Computed values

With DFT (PBEsol), we obtain for tetragonal RhCuAl2 (P4/mmm, #123) a resistivity times mean free path, ρλ (mean over directions) of 11.39 10⁻¹⁶ Ω m², a resistivity times mean free path, ρλ (in the basal plane) of 15.21 10⁻¹⁶ Ω m², a resistivity times mean free path, ρλ (along c) of 7.575 10⁻¹⁶ Ω m², a Poisson's ratio (Hill average) of 0.310, a longitudinal speed of sound in a polycrystal of 6.131 km/s and a transverse speed of sound in a polycrystal of 3.220 km/s. Calculations on trigonal WMoCSi (P3m1, #156) with DFT (PBEsol) yield a resistivity times mean free path, ρλ (mean over directions) of 15.46 10⁻¹⁶ Ω m², a resistivity times mean free path, ρλ (in the basal plane) of 19.09 10⁻¹⁶ Ω m², a resistivity times mean free path, ρλ (along c) of 11.20 10⁻¹⁶ Ω m², a Poisson's ratio (Hill average) of 0.249, a longitudinal speed of sound in a polycrystal of 6.939 km/s and a transverse speed of sound in a polycrystal of 4.009 km/s. Calculations on tetragonal PtAlCu2 (I-4m2, #119) with r2SCAN meta-GGA yield a resistivity times mean free path, ρλ (mean over directions) of 9.134 10⁻¹⁶ Ω m², a resistivity times mean free path, ρλ (in the basal plane) of 11.02 10⁻¹⁶ Ω m², a resistivity times mean free path, ρλ (along c) of 6.805 10⁻¹⁶ Ω m², a Poisson's ratio (Hill average) of 0.362, a longitudinal speed of sound in a polycrystal of 4.805 km/s and a transverse speed of sound in a polycrystal of 2.232 km/s. Calculations on trigonal WMoN2 (P3m1, #156) with DFT (PBEsol) yield a resistivity times mean free path, ρλ (mean over directions) of 9.079 10⁻¹⁶ Ω m², a resistivity times mean free path, ρλ (in the basal plane) of 10.76 10⁻¹⁶ Ω m², a resistivity times mean free path, ρλ (along c) of 6.921 10⁻¹⁶ Ω m², a Poisson's ratio (Hill average) of 0.381, a longitudinal speed of sound in a polycrystal of 6.041 km/s and a transverse speed of sound in a polycrystal of 2.646 km/s.